First-principles data

| crystal | symmetry | case | theory | remark | surface energy [J/m²] | experimental value |
|---|---|---|---|---|---|---|
| rhombohedral MgAg(11-20) | R-3m, rhombohedral | 8.9 Å film | LDA | - | 1.0 | - |
| rhombohedral GeTe(11-20) | - | 10.4 Å film | PBEsol | - | 0.4 | - |
| L12 PtFe3(111) | - | 8.6 Å film | PBEsol | doubtful: it includes the strain energy of another functional's geometry | 2.5 | - |
| monoclinic ordered Ga0.75Al0.25As0.5P0.5(010) | Cm, monoclinic | 3.9 Å film | PBEsol | - | 0.7 | - |
| trigonal MgHgZnS3(11-20) | P3m1, trigonal | 6.0 Å film | revPBE | doubtful: it includes the strain energy of another functional's geometry | 0.3 | - |
| TiSi | Cmmm | (010) surface, 12.3 Å film | SevenNet-l3i5 (machine-learned potential) | - | 1.2 | - |
| cubic BaCuInH6(110) | F-43m, cubic | 10.8 Å film | PBE+D4 | doubtful: it includes the strain energy of another functional's geometry | 0.7 | - |
| CoNiSi | F-43m | (110) surface, 9.5 Å film | PBE | - | 1.7 | - |
| Fe2PtNi9 | P-3m1 | (0001) surface, 12.4 Å film | r2SCAN | doubtful: it includes the strain energy of another functional's geometry | 2.3 | - |
| cubic Pd(110) | Fm-3m, cubic | 6.9 Å film | PBE+rVV10L | doubtful: it includes the strain energy of another functional's geometry | 2.0 | Pd (fcc, Fm-3m): mean surface energy = 2.1 J/m² |
| tetragonal AgGaS2(110) | - | 4.1 Å film | PET-OMat-S (machine-learned potential) | - | 0.3 | - |
| hexagonal NbSi2(0001) | - | 8.8 Å film | PBE | doubtful: it includes the strain energy of another functional's geometry | 2.3 | - |
| monoclinic CsGeBr2Cl(010) | Cm, monoclinic | 16.0 Å film | rSCAN | doubtful: it includes the strain energy of another functional's geometry | 0.1 | - |
| orthorhombic CoMnP2(010) | Pmn21, orthorhombic | 10.2 Å film | PET-OMat-S (machine-learned potential) | - | 2.2 | - |
| Al3Ni2 | R-3m | (0001) surface, 9.9 Å film | PBEsol | - | 1.2 | - |
| rutile GeO2 | P42/mnm | (100) surface, 8.9 Å film | r2SCAN | - | 1.2 | - |
| trigonal In2CS(11-20) | P3m1, trigonal | 5.7 Å film | PBEsol | - | 0.9 | - |
| NbZrN2 | P-6m2 | (11-20) surface, 7.6 Å film | PBEsol | - | 2.7 | - |
| zinc-blende ZnS(110) | - | 5.7 Å film | PBEsol | - | 0.6 | - |
| bcc Au(110) | - | 6.9 Å film | EAM (force field) | - | 1.0 | Au (Fm-3m): mean surface energy = 1.37 J/m² |
| trigonal AlBN2(11-20) | P3m1, trigonal | 10.0 Å film | PET-MAD-S 1.6+D3(BJ) (machine-learned potential) | - | 1.2 | - |
| rhombohedral ordered Sr0.25Ca0.75O(11-20) | R-3m, rhombohedral | 8.6 Å film | PBEsol | - | 1.5 | - |
| trigonal ordered Mg0.5Zn0.5O(11-20) | P3m1, trigonal | 9.9 Å film | PBE | - | 1.1 | - |
| D022 TaAl3(100) | I4/mmm, tetragonal | 15.3 Å film | PET-MAD-S 1.6 (machine-learned potential) | - | 2.2 | - |
| monoclinic Nb2Se3(010) | P21/m, monoclinic | 5.2 Å film | PBE | - | 0.7 | - |
| cubic Li2O(111) | Fm-3m, cubic | 7.9 Å film | r2SCAN | - | 0.7 | - |
| orthorhombic Fe3CoPtNi(010) | Amm2, orthorhombic | 3.7 Å film | r2SCAN | doubtful: it includes the strain energy of another functional's geometry | 2.4 | - |
| Hf2TiC3 | Immm | (001) surface, 14.3 Å film | PBE | doubtful: it includes the strain energy of another functional's geometry | 3.6 | - |
| thortveitite-type In2Si2O7(110) | - | 10.5 Å film | PBE | - | 0.8 | - |
| c-BAs(110) | - | 10.2 Å film | r2SCAN+D3(BJ) | doubtful: it includes the strain energy of another functional's geometry | 1.8 | - |
| MnP-type IrSi(100) | - | 5.6 Å film | PBEsol | doubtful: it includes the strain energy of another functional's geometry | 2.8 | - |
| InGa2PAs2 | P3m1 | (11-20) surface, 8.1 Å film | PET-OMAD-S+D3(BJ) (machine-learned potential) | - | 0.9 | - |